DFT results

BeZnS2 (space group I-42d), (110) surface, 7.2 Å film
functional: r2SCAN+D3(BJ)
ionization energy: 6.61 eV